Calculations on the (101) surface of Na4SeS (space group P4/mmm) with r2SCAN+rVV10 yield a surface energy of 0.34 J/m2.

With DFT (r2SCAN), we obtain for the (111) facet of spinel Y2CdS4 (space group Fd-3m) a surface energy of 0.77 J/m2.

With DFT (r2SCAN), we obtain for the (112) facet of Pd3Cu3Ga2 (space group Pmmm) a surface energy of 1.30 J/m2.

Calculations on the (311) facet of Hf2TcOs (space group Fm-3m) with DFT (r2SCAN) yield a surface energy of 2.83 J/m2.

Calculations on the (001) surface of Ag8Hg4Sn3MoSe16 (space group Cm) with r2SCAN+rVV10 yield a surface energy of 0.26 J/m2.

With DFT (r2SCAN), we obtain for the (010) surface of Ag2GeO3 (space group P212121) a surface energy of 0.77 J/m2.

Calculations on the (0001) facet of MoN2 (space group P-6m2) with DFT (r2SCAN) yield a surface energy of 2.05 J/m2.

Calculations on the (10-14) facet of Pb2HfZrO6 (space group R3) with DFT (r2SCAN) yield a surface energy of 1.18 J/m2.